{"compound": "W4MoCAs4", "space_group": "P3m1, trigonal", "system": "(11-20) biaxial strain, ε∥ = -2.25%, ε⊥ = 0", "method": "PET-MAD-S 1.6 (machine-learned potential)", "energy relative to the unstrained cell [meV/atom]": 27.08, "mean in-plane stress, positive in tension [GPa]": -13.76}
{"compound": "BaCoSO", "space_group": "Cmcm", "system": "+2% biaxial strain in the (100) plane", "method": "PET-OMat-S (machine-learned potential)", "energy relative to the unstrained cell [meV/atom]": 6.152, "mean in-plane stress, positive in tension [GPa]": 2.288}
{"compound": "HfNbTi2O8", "space_group": "Pm", "system": "+1.2% shear strain between [100] and [010]", "method": "MACE-MPA-0 (machine-learned potential)", "energy relative to the unstrained cell [meV/atom]": -0.271, "shear stress [GPa]": 0.707}
{"compound": "cristobalite-type BAsO4", "space_group": "I-4, tetragonal", "system": "(001) biaxial strain, ε∥ = +3%, ε⊥ = 0", "method": "optB86b-vdW", "energy relative to the unstrained cell [meV/atom]": 5.543, "mean in-plane stress, positive in tension [GPa]": 2.954}
{"compound": "Mo3CrN4", "space_group": "P-6m2, hexagonal", "system": "(0001) biaxial strain, ε∥ = +1.6%, ε⊥ = 0", "method": "SevenNet-0 (machine-learned potential)", "energy relative to the unstrained cell [meV/atom]": 9.981, "mean in-plane stress, positive in tension [GPa]": 9.380}
{"compound": "SnSiGe2", "space_group": "P3m1", "system": "+0.75% biaxial strain in the (0001) plane", "method": "MS2", "energy relative to the unstrained cell [meV/atom]": 1.234, "mean in-plane stress, positive in tension [GPa]": 1.162}
{"compound": "CaMgCd2Cl8", "space_group": "P2/m, monoclinic", "system": "+2.25% shear deformation between [010] and [100]", "method": "optB88-vdW", "energy relative to the unstrained cell [meV/atom]": 0.654, "shear stress [GPa]": 0.375}
{"compound": "cubic LaAlO3", "space_group": "Pm-3m", "system": "-2% biaxial strain in the (001) plane", "method": "optB86b-vdW", "energy relative to the unstrained cell [meV/atom]": 11.67, "mean in-plane stress, positive in tension [GPa]": -8.653}
{"compound": "Co4NiSi10", "space_group": "Immm, orthorhombic", "system": "(001) biaxial strain, ε = +1.6%", "method": "r²SCAN", "remark": "doubtful", "energy relative to the unstrained cell [meV/atom]": 6.057}
{"compound": "WO3", "space_group": "Pm-3m", "system": "-1% biaxial strain in the (110) plane", "method": "PET-OMAD-S (machine-learned potential)", "energy relative to the unstrained cell [meV/atom]": 3.776, "mean in-plane stress, positive in tension [GPa]": -4.470}
{"compound": "Ga3AlP4", "space_group": "Amm2, orthorhombic", "system": "(001) biaxial strain, ε∥ = +1.5%, ε⊥ = 0", "method": "GFN1-xTB (tight binding)", "energy relative to the unstrained cell [meV/atom]": 4.701, "mean in-plane stress, positive in tension [GPa]": 2.195}
{"compound": "Au3Cu", "space_group": "Pm-3m", "system": "+1.5% biaxial strain in the (001) plane, other dimensions held", "method": "EAM (force field)", "energy relative to the unstrained cell [meV/atom]": 7.035, "mean in-plane stress, positive in tension [GPa]": 4.625}